Simulation summary

| compound | symmetry | system | theory | remark | surface energy [J/m²] |
|---|---|---|---|---|---|
| cubic CrW | #221 | (110) surface plane, 6.4 Å film | HSE06 hybrid DFT | doubtful: it includes the strain energy of another functional's geometry | 4.0 |
| TiRu2Si | Fm-3m | (110) surface, 14.7 Å film | PET-MAD-S 1.6 (machine-learned potential) | - | 2.7 |
| rhombohedral IrBa | #166 | (11$\bar{2}$0) surface plane, 4.4 Å film | DFT (PBEsol) | - | 0.8 |
| orthorhombic Hg$_{4}$MgSeTe$_{4}$ | #44 | (010) surface plane, 9.1 Å film | HSE06 hybrid DFT | doubtful: it includes the strain energy of another functional's geometry | 0.2 |
| Ba5CaMg4 | P4/mmm | (101) surface, 4.2 Å film | HSE06 hybrid DFT | doubtful: it includes the strain energy of another functional's geometry | 0.5 |
| rhombohedral ZnHg$_{3}$Te$_{4}$ | #160 | (11$\bar{2}$0) surface plane, 11.3 Å film | DFT (PBEsol) | - | 0.2 |
| hexagonal PtLa$_{2}$As$_{2}$ | #194 | (10$\bar{1}$0) surface plane, 3.8 Å film | PET-OMat-S (machine-learned potential) | - | 1.0 |
| hexagonal Cu$_{2}$V | #191 | (10$\bar{1}$1) surface plane, 10.0 Å film | HSE06 hybrid DFT | doubtful: it includes the strain energy of another functional's geometry | 1.8 |